Calculations on Ba2Cu2NiF12 (P-1) (at 600 K) with r2SCAN+U yield a lattice thermal conductivity (a) of 1.2 W/(m K), a lattice thermal conductivity (b) of 1.2 W/(m K) and a lattice thermal conductivity (c) of 1.0 W/(m K).
Calculations on Rb2CuVS4 (Fddd, #70) (at 600 kelvin) with r2SCAN+rVV10 yield a lattice thermal conductivity (a) of 1.1 W/(m K), a lattice thermal conductivity (b) of 0.47 W/(m K) and a lattice thermal conductivity (c) of 0.34 W/(m K).
Calculations on InAl2P3 (Cc, #9) (at 300 kelvin) with r2SCAN yield a lattice thermal conductivity of 24 W/(m K), an isotopically pure lattice thermal conductivity of 24 W/(m K), a lattice thermal conductivity in 100 nm grains of 7.2 W/(m K), a lattice thermal diffusivity of 15 mm²/s, an isochoric heat capacity of 1.59 MJ/(m³ K) and a heat capacity weighted anharmonic linewidth percent of frequency of 0.48.
With r2SCAN+U, we obtain for Mg2NiNb2O8 (C2/c) (at 600 K) a lattice thermal conductivity of 3.2 W/(m K), an isotopically pure lattice thermal conductivity of 3.2 W/(m K), a lattice thermal conductivity in 100 nm grains of 2.8 W/(m K), a lattice thermal diffusivity of 0.93 mm²/s, an isochoric heat capacity of 3.48 MJ/(m³ K) and a heat capacity weighted anharmonic linewidth percent of frequency of 3.9.
With r2SCAN+U, we obtain for TiTa2O6 (P4_2/mnm, #136) (at 300 kelvin) a lattice thermal conductivity of 7.5 W/(m K), an isotopically pure lattice thermal conductivity of 7.5 W/(m K), a lattice thermal conductivity in 100 nm grains of 5.3 W/(m K), a lattice thermal diffusivity of 2.7 mm²/s, an isochoric heat capacity of 2.72 MJ/(m³ K) and a heat capacity weighted anharmonic linewidth percent of frequency of 2.2.
With r2SCAN, we obtain for Zn3As2O6 (P2_1/c, #14) (at 300 kelvin) a lattice thermal conductivity (a) of 1.4 W/(m K), a lattice thermal conductivity (b) of 2.4 W/(m K) and a lattice thermal conductivity (c) of 1.2 W/(m K).
Calculations on demicheleite-(I) (BiSI) (Pnma) (at 300 K) with r2SCAN+rVV10 yield a lattice thermal conductivity (a) of 0.46 W/(m K), a lattice thermal conductivity (b) of 2.7 W/(m K) and a lattice thermal conductivity (c) of 0.59 W/(m K).
Calculations on K2Ti(IO3)6 (R-3) (at 600 K) with r2SCAN yield a lattice thermal conductivity (a) of 1.1 W/(m K), a lattice thermal conductivity (b) of 1.1 W/(m K) and a lattice thermal conductivity (c) of 0.97 W/(m K).